First-principles data

Cs4Cu2PSb (Amm2, no. 38)
functional: PET-OMat-S (machine-learned potential)
heat of formation: -0.31 eV atom⁻¹

CrB-type NbB (Cmcm)
functional: DFT (LDA)
DOS within ~0.2 eV of EF: 0.245 states/eV per atom
avg. Fermi velocity vF: 5.858 10⁵ m/s

Pd4CuIn (C2/m, no. 12)
functional: BEEF-vdW
atomic volume: 16.0 A^3/atom

Pb2ZnOsO6 (I4/m)
functional: DFT (LDA)
DOS within ~0.2 eV of EF: 0.620 states/eV per atom
maximum local spin moment: 0.000 Bohr magnetons

Nb5Ru (P4/mmm), -2% biaxial strain in the (001) plane
functional: DFT-r2SCAN
unit-cell edge length a: 3.174 Å
c-axis length: 9.998 Å
D_calc: 9.323 g/cm3
mean nearest-neighbour distance: 2.782 Å
shortest Ru–neighbor distance in the first coordination shell: 2.754 Å
longest center-to-vertex distance in the Ru coordination polyhedron: 2.754 Å

RbAgPtF6 (P312)
functional: DFT-r2SCAN
polycrystalline shear modulus in the Voigt-Reuss-Hill approximation: 6.49 GPa
polycrystalline Young's modulus (Hill): 17.87 GPa
elastic stiffness coefficient c11: 46.46 GPa
elastic stiffness coefficient c12: 38.03 GPa
elastic stiffness coefficient c13: 18.51 GPa

PtPdSi (Amm2, no. 38), +3% uniaxial strain along [100]
functional: DFT-r2SCAN
atomic volume: 14.4 A^3/atom

C4Cl3CoO4Pb (R3)
functional: rev-vdW-DF2
atomic volume: 20.4 A^3/atom

Zr2ZnAl (Pmmm)
functional: DFT (LDA)
frequency of the lowest Γ-point optical mode (negative values denote imaginary frequencies): 125.8 cm⁻¹

TiSiGe (P2/c, no. 13)
functional: DFT-PBEsol
atomic volume: 14.6 A^3/atom

Mg5Ni3O8 (R-3m, no. 166), spins parallel
functional: PBEsol+SOC
maximum local spin moment: 1.527 Bohr magnetons
maximum magnitude of the site-projected orbital moment: 0.135 Bohr magnetons

bismuth tantalate (BiTaO4) (P2/c, no. 13), on the lattice of InTaO4
functional: DFT-PBEsol
bulk modulus B0: 96 GPa